Computed values

PBEsol predicts that CoFe in Pm-3m, no. 221 (sheared along [-1-11] on (112), cell otherwise free to relax) has a shortest Co–Co bond length at peak stress among bonds present in the unstrained crystal of 2.66 Å, a largest separation of initially neighboring cobalt atoms at the highest stress reached of 3.11 Å, a shortest Fe–Fe bond length at peak stress among bonds present in the unstrained crystal of 2.66 Å, a largest separation of initially neighboring iron atoms at the highest stress reached of 3.11 Å, a shortest interatomic distance d(Co–Fe) at the highest stress for pairs that were neighbours before straining of 2.4 Å and a largest separation of initially neighbouring cobalt and iron atoms at the highest stress reached of 2.47 Å.